Ti2MoCN2 (space group Imm2, No. 44) by PET-OMAD-S (machine-learned potential) => enthalpy of formation -1.21 eV per atom
Li6CaCl8 (space group Fm-3m) by DFT-PBEsol => enthalpy of formation -1.97 eV per atom
ordered HfS1.5Se0.5 (space group P3m1, No. 156) by PBE+D3(BJ) => enthalpy of formation -1.40 eV per atom
ordered InGa0.5Al0.5S3 (space group P-6m2, No. 187) by vdW-DF-C09 => enthalpy of formation -0.88 eV per atom
Ba3ZrSn2O9 (space group P4/mmm, No. 123) by DFT (LDA) (remark: doubtful: it includes the strain energy of another functional's geometry) => enthalpy of formation -3.02 eV per atom
NbP (niobium phosphide) (space group I41md, No. 109) by RPBE => enthalpy of formation -1.00 eV per atom
HfTi2VO8 (space group P-4m2) by optB88-vdW (remark: doubtful: it includes the strain energy of another functional's geometry) => enthalpy of formation -3.41 eV per atom
ordered Ba0.5Sr0.5RuO3 (space group Imm2, No. 44) by SevenNet-0 (machine-learned potential) => enthalpy of formation -1.77 eV per atom